Simulation summary

When the monoclinic Nb₂Mo₃(010) surface (C2/m, monoclinic) (13.5 Å thick layer) is calculated with PET-OMat-S (machine-learned potential), the surface energy is 2.58 J m-2. When the rhombohedral ScInN₂(112̄0) surface (R3̄m, rhombohedral) (6.5 Å thick layer) is calculated with GGA-PBE, the surface energy is 1.83 J m-2. We ran PBE+D3 on the trigonal In₂GaAs₃(112̄0) surface (P3m1, trigonal) (4.2 Å thick layer) (remark: doubtful: it includes the strain energy of another functional's geometry) and found that its surface energy is 0.54 J m-2. When the (11-20) surface of HfMoN2 (P-6m2) (7.2 Å film) is calculated with r²SCAN, the surface energy is 1.32 J m-2. When the half-Heusler HfNiSi(110) surface (10.1 Å thick layer) is calculated with rev-vdW-DF2 (remark: doubtful: it includes the strain energy of another functional's geometry), the surface energy is 2.61 J m-2. When the hexagonal Ti₂Ga(101̄0) surface (P6₃/mmc, hexagonal) (15.5 Å thick layer) is calculated with r²SCAN (remark: doubtful: it includes the strain energy of another functional's geometry), the surface energy is 2.29 J m-2. When the zinc-blende GaP(110) surface (11.5 Å thick layer) is calculated with PW91, the surface energy is 0.75 J m-2. Measurements on it find a surface energy of 1.5 J/m² (single crystal, (110) face, indentation bend fracture). We ran EAM (force field) on the (010) surface of W3Mo2 (Fmmm) (6.7 Å film) and found that its surface energy is 2.40 J m-2. We ran PET-MAD-S 1.6 (machine-learned potential) on the hexagonal Pd₂Si(101̄0) surface (P6̄2m, hexagonal) (11.2 Å thick layer) and found that its surface energy is 1.62 J m-2. We ran optB88-vdW on the monoclinic Pt₂GeSi(010) surface (P2₁/m, monoclinic) (7.3 Å thick layer) (remark: doubtful: it includes the strain energy of another functional's geometry) and found that its surface energy is 1.38 J m-2. When the tetragonal GeSiO₄(110) surface (I4₁md, tetragonal) (4.3 Å thick layer) is calculated with PBE+D3 (remark: doubtful: it includes the strain energy of another functional's geometry), the surface energy is 1.07 J m-2. We ran PET-OMAD-S (machine-learned potential) on the orthorhombic CaPtGa(010) surface (Pnma, orthorhombic) (8.8 Å thick layer) and found that its surface energy is 0.96 J m-2. We ran GGA-PBEsol on the orthorhombic NiFe(100) surface (Pmmn, orthorhombic) (3.8 Å thick layer) and found that its surface energy is 2.65 J m-2. We ran BLYP on the delta′-NbN(101̄0) surface (P6₃/mmc, hexagonal) (7.7 Å thick layer) (remark: doubtful: it includes the strain energy of another functional's geometry) and found that its surface energy is 1.74 J m-2. When the rhombohedral In₂PAs(112̄0) surface (R3m, rhombohedral) (4.3 Å thick layer) is calculated with MACE-MPA-0+D3(BJ) (machine-learned potential), the surface energy is 0.63 J m-2. When the orthorhombic HfW₂TiO₈(010) surface (Cmmm, orthorhombic) (3.4 Å thick layer) is calculated with r²SCAN (remark: doubtful: it includes the strain energy of another functional's geometry), the surface energy is 1.48 J m-2.